First-principles data

## Fe6Be2N [Fm-3m, #225]
r²SCAN results
ε_misfit for the best simple lattice match to h-BN(0001) without symmetry breaking: 2.3 %